compound	space group	system	method	remark	result
SnPb₂CaTe₃S	#6	-	r²SCAN	-	electron effective mass 0.31 m0
tetragonal IrV	-	antimony atom occupying an iridium lattice site, 1-in-16 replacement	HSE	-	DOS within ~0.4 eV of EF 0.565 states/eV per atom
Rh₂Mg₂Sr	#139	lead atom occupying a magnesium lattice site, 1-in-10 replacement	r2SCAN+rVV10	-	energy of substitution -0.57 eV
Ag₂RbCl₃	-	(010)-cut slab, slab thickness of about 8 Å, surface indexed in the ordered cell	HSE	-	conduction band minimum below the vacuum level 2.93 eV
Mo₃Nb	#166	-	r²SCAN	-	theoretical energy band gap 0.00 eV
IrF₄ (010) surface	#43	16.7 Å thick layer	GGA-PBEsol	-	surface energy 0.61 J m⁻²
SnTi₃ (100) surface	#139	4.0 Å thick layer	GGA-PBEsol	-	WF 3.91 eV
Ru5Si3	Pbam	Co substituting for Ru (next to 7 Ru and 6 Si), 1 in 20	MACE-MPA-0 (machine-learned potential)	-	energy of substitution 0.06 eV
NbCo	Pnma	(001) surface, 7.5 Å film	GGA-PBEsol	-	surface energy 2.60 J m⁻²
Al₂FeLiO₆ (010) surface	#12	4.2 Å thick layer	HSE	not the ground state	average nearest-neighbor distance 1.817 Å; distance between the top and bottom atomic planes of the slab 2.697 Å; minimum interatomic distance 1.750 Å
Zn₈Ta	#139	-	GGA-PBEsol	-	c33 171.4 GPa; c44 61.19 GPa; Hill-averaged Poisson ratio 0.313; speed of sound (longitudinal, polycrystalline) 4.436 km/s; S-wave velocity of the polycrystalline material 2.313 km/s; Debye temperature from elastic constants 318.1 K
Ga₂InBa₅	#140	-	GGA-PBEsol	doubtful: it relaxed to a cell whose proportions differ from the given one's by over 8%	DOS within ~0.4 eV of EF 1.194 states/eV per atom
Pd5PtCu4	P2/m	-	PET-OMat-S (machine-learned potential)	-	Voigt–Reuss–Hill shear modulus 55.90 GPa; isotropic Young's modulus in the Voigt–Reuss–Hill (VRH) scheme 150.5 GPa; highest zone-center phonon frequency of the computed cell 245.0 cm-1; mixing enthalpy with respect to R3̄m Pt₃Cu₂ and R3̄m Pd₃Cu₂ -5.182 meV per atom; Hill-averaged Poisson ratio 0.346; speed of sound (longitudinal, polycrystalline) 4.530 km/s
In2GaAs3	Cmc21	(100) surface, 4.1 Å film	HSE	-	average nearest-neighbor distance 2.495 Å; distance between the top and bottom atomic planes of the slab 3.364 Å; minimum interatomic distance 2.403 Å
thortveitite-type Sc₂Ge₂O₇ (110) surface	#12	5.1 Å thick layer	TM	-	valence band maximum below the vacuum level 7.11 eV
InAgSeTe	#160	-	GGA-PBEsol	-	lowest q = 0 optical phonon frequency ν_opt (minus sign if imaginary) 27.18 cm-1
Be₂FrBO₃F₂	#155	nitrogen atom occupying an oxygen lattice site, 1-in-12 replacement	r2SCAN+D3(BJ)-ATM	-	total spin moment ms of the cell 1 μB; largest atomic spin magnetic moment 0.494 μB
InBi₃Te₆ (110) surface	#36	9.6 Å thick layer	r²SCAN	-	valence band maximum below the vacuum level 5.65 eV
Tl₂Se₂O₅	#1	neutral vacancy on the oxygen sublattice (site 2 of 5), 27-atom cell, chemical potentials of the pure elements	GGA-PBEsol	-	formation energy E_f 1.87 eV
Bi₂PdLa	#12	magnesium atom occupying a bismuth lattice site (4-fold site), 1-in-16 replacement	GGA-PBEsol	-	DOS within ~0.4 eV of EF 0.540 states/eV per atom
AgAlS2	Pna21	(010) surface, 11.8 Å film	HISS	-	conduction band minimum below the vacuum level 3.44 eV
Bi₂Ni₂Sr₃BaO₁₂	#115	-	PET-OMAD-S (machine-learned potential)	-	volume 12.9 Å³ per atom
SnRh₂Ti (100) surface	#139	4.1 Å thick layer	r2SCAN+SOC	-	DOS within ~0.2 eV of EF 0.937 states/eV per atom
Pt₅SbSi	#123	-	rMS-RPBEl	-	volume 15.9 Å³ per atom